compound  system  method  remark  final-state energy relative to the isolated neutral dangling bond and gas-phase HCl [eV]
near-interface Ge dangling bond backed by three Ge, HfO2 on Ge(001)  0.7 Å into the Ge from interface 2, the lower (001) face of Ge against HfO2, total charge 0, reaction: among the atoms of Ge• + HCl, a step that breaks Ge-Ge, Hf-O and O-H and forms Ge-H and Hf-Cl  HSE06  one path at one site in one model; an end point may not be fully relaxed; the path dips below its end; the products have a lower arrangement; not checked against measurements  0.82